First-principles data

Rh3Pd3Zn3InGa2 (space group Cmm2, #35) by r2SCAN -> average distance d_avg from In to the 14 nearest atoms 2.844 Å